We ran r2SCAN+rVV10 on C14H12CdN8S2 (space group P-1) and found that its shear modulus G is 5.7 GPa, its elastic modulus is 15.3 GPa, its Poisson's coefficient ν is 0.35, its density is 1.85 g/cm^3, its inverse volume compressibility is 15.4 GPa and its elastic anisotropy (universal index) is 6.8.